Calculated properties

| crystal | case | theory | remark | result |
|---|---|---|---|---|
| MoO2Br2* → MoOBr2* + O* on Si-terminated tetragonal MoSi2(112) with 12.1 O/nm² preadsorbed | 1.24 nm² cell | optB88-vdW//rev-vdW-DF2 | the same calculation in rev-vdW-DF2 missed its lab check on clean surfaces' barriers; the layer has a lower arrangement that the search missed; the surface itself rearranges; may include a further rebuilding of the surface; only an estimate, as no saddle converged; it binds differently on the clean surface | ΔETS relative to the clean surface (gas-phase reference for both) 1.65 eV |
| thermal ALD of Rh from Rh(MeCp)(1,3-chd) and H2O (precursor first) on Rh(100) | doses: 10 Pa for 2 s then 100 Pa for 10 s, with 5 s purges, chd: 1,3-cyclohexadiene | a mean-field microkinetic model on rev-vdW-DF2 (worse than guessing on published processes) | this model missed its lab check; the model has no sink for the precursor's carbon, so any that stays limits growth; saturation is unsure, as dense layers rebuild the surface; self-limited growth | net per-cycle Rh growth at 300 °C 2.6 atoms/nm²; net per-cycle Rh growth at 400 °C 1.8 atoms/nm² |
| gaseous AsCl2(NHtBu) | name: (tert-butylamino)dichloroarsine | G0W0@ωB97X-D3(BJ)//ωB97X-D3(BJ) | - | binding energy of occupied level 13, counted from the highest, with levels of like energy grouped 14.9 eV; binding energy of occupied level 14, counted from the highest, with levels of like energy grouped 15.8 eV; binding energy of occupied level 15, counted from the highest, with levels of like energy grouped 16.7 eV; binding energy of occupied level 16, counted from the highest, with levels of like energy grouped 18.7 eV; binding energy of occupied level 17, counted from the highest, with levels of like energy grouped 19.8 eV |
| amorphous multicomponent oxide with In, Ga and Zn cations in a mole ratio of 10:1:1 | O atom (bonded to 2 In, 1 Ga and 1 Zn; 3.11 Å from the defect) at an O vacancy holding two H (charge 0; as two H on metals; the missing O was bonded to 3 In and 1 Ga; nearest metals Ga at 1.8 Å, In at 2.3 Å, In at 2.4 Å, In at 2.5 Å and In at 3.6 Å) | LAK on r2SCAN geometries | such values missed their lab check; a learned potential made the glass; includes a lasting rearrangement of the glass | C_Q(¹⁷O) -2.85 MHz |
| second transition state in the aqueous cleavage of the Si-O bond of Si(OSiH3)2(O⁻)-OSiH3 (a cluster model of SiO2 in an alkali) by HF | 3 further explicit waters, etchant at 1 mol/L, associative path; at this point: Si-O breaks | ωB97M-V/SMD//B3LYP-D4 | - | Wiberg bond order (WBO) of the silicon–oxygen bond to the leaving group 0.17; IAO charge on the central Si atom 1.95 e; leaving O atom charge (IAO) -1.03 e |
| SiO2(101) (α-cristobalite, 4.9 single silanols/nm²) | reaction Zr-O-H* + TiCl4 → Zr-O-TiCl3* + HCl (next cycle's ligand exchange; following O-H* + ZrCl4 → O-ZrCl3* + HCl and then O-ZrCl3* + H2O → O-ZrCl2(OH)* + HCl and then O-ZrCl2(OH)* + H2O → O-ZrCl(OH)2* + HCl and then O-ZrCl(OH)2* + H2O → O-Zr(OH)3* + HCl; the grafted Zr is bonded to one O and one OH of the surface), 1.63 nm² cell | rev-vdW-DF2//r2SCAN+rVV10 | r2SCAN+rVV10 missed its lab check on barriers; other bonds change too | activation energy from the adsorbed state 1.11 eV; energy of the transition state with respect to the infinitely separated reactants -0.23 eV; reverse barrier from the adsorbed products 0.18 eV; overall Ea (max. rise from any state to a later state, incl. desorption) 1.18 eV |
| Ge(111), with one H on each top Ge atom | etch step (*Ge)GeH2(OH) + H(g) → *Ge• + GeH3(OH)(g) (H• breaking the last Ge-Ge back bond), 1.25 nm² cell | r2SCAN+rVV10 | not checked against measurements | adsorption energy before reaction (negative if bound) -0.05 eV; reaction energy ΔE = E(separated products) − E(separated reactants) -0.97 eV; ΔE from separated reactants to adsorbed products, prior to desorption -1.22 eV; product desorption energy 0.26 eV |
| amorphous In2O3 | O atom (bonded to 3 In; 3.40 Å from the defect) at an O vacancy with one H 3.3 Å away (charge -1; as H on metal; the missing O was bonded to 3 In; the metals nearest to the vacant site are In at 1.4 Å, In at 1.9 Å, In at 2.3 Å, In at 3.1 Å and In at 3.8 Å) | r2SCAN | not checked against measurements; a learned potential made the glass; metals trap two of the electrons, and in HSE06 such forms are almost never as stable as charge +1; without the cell's charged background, about 0.2 eV higher per unit of positive charge; with the core hole its sign may differ | initial-state contribution to the O 1s binding energy shift from the average over O atoms in the defect-free film -0.19 eV; initial-state oxygen 1s core-electron binding energy minus that of the same atom without the defect -0.09 eV |